Simulation summary

- rhombohedral ScIn3S6 [R-3], -0.5% biaxial strain parallel to (10-10): PBEsol elastic strain energy 0.423 meV per atom, direction-averaged in-plane stress σ_ip (positive for tension) -0.574 GPa
- monoclinic GeSi5 [P2/c], +3% biaxial strain parallel to (001): LDA elastic strain energy 17.51 meV per atom, direction-averaged in-plane stress σ_ip (positive for tension) 4.430 GPa
- InGa3P2Sb2 [Cmm2], -1.5% uniaxial strain along [100]: r²SCAN elastic strain energy 1.915 meV per atom, σ (uniaxial, tension positive) -1.542 GPa
- Ag5Al4 [Immm], +2.4% biaxial strain in the (010) plane, other dimensions held: EAM (force field) elastic strain energy 11.91 meV per atom, direction-averaged in-plane stress σ_ip (positive for tension) 4.188 GPa
- tetragonal Hf2Ti2IrCu [P4/mmm], -2.4% biaxial strain parallel to (001): PET-OMat-S (machine-learned potential) elastic strain energy 10.21 meV per atom, direction-averaged in-plane stress σ_ip (positive for tension) -4.157 GPa
- monoclinic Mg2SnCdSe4 [C2/m], -0.75% biaxial strain parallel to (010): r²SCAN elastic strain energy 1.025 meV per atom, direction-averaged in-plane stress σ_ip (positive for tension) -0.894 GPa
- monoclinic ordered InTa0.5Nb0.5O4 [P2], +2.4% biaxial strain parallel to (010), zero out-of-plane strain: PBEsol (remark: doubtful) elastic strain energy 16.39 meV per atom
- In6S7 [P21/m], -1.5% biaxial strain in the (010) plane: r²SCAN elastic strain energy 2.969 meV per atom, direction-averaged in-plane stress σ_ip (positive for tension) -1.305 GPa
- orthorhombic TiNi5 [Cmmm], +1.5% biaxial strain parallel to (001), zero out-of-plane strain: SevenNet-l3i5 (machine-learned potential) elastic strain energy 5.964 meV per atom, direction-averaged in-plane stress σ_ip (positive for tension) 5.413 GPa
- triclinic ordered Ir2Te1.25S1.75 [P1], -2.4% biaxial strain parallel to (001): PBEsol elastic strain energy 22.60 meV per atom, direction-averaged in-plane stress σ_ip (positive for tension) -8.345 GPa
- tetragonal TiPt5P [P4/mmm], +3% biaxial strain parallel to (001), zero out-of-plane strain: r²SCAN (remark: doubtful) elastic strain energy 41.34 meV per atom
- Cu4BeZnGe2Se6Te2 [Pm], +1.6% biaxial strain in the (001) plane: PET-OMat-S (machine-learned potential) elastic strain energy 4.122 meV per atom, direction-averaged in-plane stress σ_ip (positive for tension) 1.767 GPa